Simulation summary

[HSE12] SiGeS2Se2 (P21) (remark: doubtful: it includes the strain energy of another functional's geometry): energy of mixing from SiSSe and GeSSe in the P21/c structure = -0.807 meV/atom